formula & space group & theory & remark & transverse speed of sound in a polycrystal [km/s] & elastic Debye temperature [K] \\
\hline
triclinic AgInS₂SeZn & P1 & GGA-PBEsol & doubtful: it relaxed to a cell whose proportions differ from the given one's by over 8% & 1.969 & 231.3 \\
CaPbF$_{4}$ & #123 & GGA-PBEsol & - & 2.294 & 309.5 \\
In$_{6}$N$_{2}$P$_{2}$SbAs & #1 & PET-MAD-S 1.6 (machine-learned potential) & - & 2.356 & 274.3 \\
Sr$_{2}$PtO$_{4}$ & #65 & GGA-PBEsol & - & 2.662 & 347.7 \\